Computed values

BiYO3 [P4/nmm, tetragonal], (001) surface / r2SCAN+D4 / specific surface energy 0.2 J m-2
cation-first ZnCdSe2/GaInAs2 interface with GaInAs2 under +0% strain / VASP (LAK) (remark: positive if it keeps its carrier in the second material) / ΔE_v 1.09 eV
BaPbO4H4 [P2, monoclinic] / r2SCAN+rVV10 / cell volume per atom 13 Å³ per atom
copper containing trace thallium at 250 °C under an applied +0.4 GPa / our DFT code (LDA) (remark: positive pressure is hydrostatic tension) / binding energy of the vacancy–solute complex 0.475 eV / Ω_rel of the solute 11.8 Å^3 / activation energy of diffusion of the solute 1.72 eV / decimal logarithm of the solute diffusion coefficient in square centimetres per second -18.57
SnMn2CrC [P4/mmm, tetragonal], (100) surface / DFT-r2SCAN / E_ads of CH3 (r2SCAN) 0.71 eV
TlNaF4 [I41/amd, tetragonal] / DFT-r2SCAN / ρ 6.53 g/cm³ / energy above the convex hull of competing phases -22 meV/atom / cohesive energy of the solid 3.47 eV/atom
BeSrSi [P63/mmc, hexagonal], (10-13) surface / DFT-PBE / specific surface energy 1.0 J m-2
Si(111) terminated with 1/3 ML each of CH3, F and H at +2% strain / DFT-HSE06 / ionization potential (IP) 5.07 eV / surface electron affinity 4.08 eV
H|Si2Ge1|H at −0.7% strain with 12×10¹² electrons per cm² / our DFT code (LDA, charged gate) / energy-gap Stark shift -85 meV / capacitive equivalent thickness 1.68 nm
Ti contact to GaP(110) with 1 monolayers of interfacial AlP / our DFT code (PBE) / electron barrier height 1.53 eV / work of separation 3.27 J m-2 / Schottky barrier pinning factor (S) 0.11
PrWN3 [R3c] / DFT-HSE06 (remark: 4f levels left out) / calculated energy band gap 2.2 eV
MnP-type cobalt monophosphide, (011) surface / RPBE (remark: on (011), nearest to Co) / RPBE energy of CH4 fragments coadsorbed on neighboring sites 2.27 eV